1. Sn4PSe3 (P2/c): r²SCAN+rVV10 ΔHf -0.31 eV atom⁻¹
2. ZrPt (Pnma): r2SCAN ΔHf -1.19 eV atom⁻¹; vs measured: ZrPt (Cmcm): formation enthalpy -190 kJ/mol
3. tetragonal Hf₃PdZn₂ (No. 99): r2SCAN ΔHf -0.38 eV atom⁻¹
4. tetragonal LiMg₂MnO₄ (No. 119): r²SCAN+U ΔHf -2.58 eV atom⁻¹
5. orthorhombic Pb₂YAlS₅ (No. 36): r2SCAN ΔHf -1.32 eV atom⁻¹
6. monoclinic C₂₀H₈N₂S₄ (No. 14): r²SCAN+rVV10 ΔHf 0.10 eV atom⁻¹
7. CsNaTcCl6 (P-31c): r²SCAN+rVV10 ΔHf -1.61 eV atom⁻¹
8. Ba2MgNpO6 (Fm-3m): r2SCAN ΔHf -3.23 eV atom⁻¹; vs measured: formation enthalpy -3.2097 eV/atom (298.15 K)
9. triclinic C₁₃H₁₈N₂O₄ (No. 2): r²SCAN+rVV10 ΔHf -0.25 eV atom⁻¹
10. orthorhombic HfIr (No. 63): r2SCAN ΔHf -1.05 eV atom⁻¹; vs measured: HfIr (phase not stated): formation enthalpy -196.1 kJ/mol (crystal structure not reported)
11. Ba2Ag3Au4In (P-4m2): r2SCAN ΔHf -0.45 eV atom⁻¹
12. orthorhombic La₂Mg₅Ag₅ (No. 47): r2SCAN ΔHf -0.24 eV atom⁻¹